DFT results

Compound	Functional	F–Si distance in the transition state, breaking bond [angstrom]	ν<sub>imag</sub> of the transition state (magnitude, slab frozen) [1/cm]	q<sub>Bader</sub>(ads) at the TS [e]	Zero-point energy correction to the forward activation energy [eV]
the reaction SiCl2F* → SiCl2* + F* on Si-terminated ZrSi2(021) (axes c < a < b)	rev-vdW-DF2	2.16	41	-0.92	-0.04